We ran PET-MAD-S 1.6 (machine-learned potential) on Nb$_{2}$TaAu$_{2}$ (I4/mmm) and found that its bulk modulus is 159 GPa.
When SrPbTeO$_{6}$ (P312) is calculated with DFT (PBEsol), the bulk modulus is 86 GPa.
When Sc$_{2}$Co$_{3}$In (P6$_{3}$/mmc) is calculated with PET-OMat-S (machine-learned potential) (remark: doubtful: it relaxed to a cell whose proportions differ from the given one's by over 8%), the bulk modulus is 113 GPa.
When TiCu$_{2}$Al (P6$_{3}$/mmc) is calculated with EAM (force field), the bulk modulus is 78 GPa.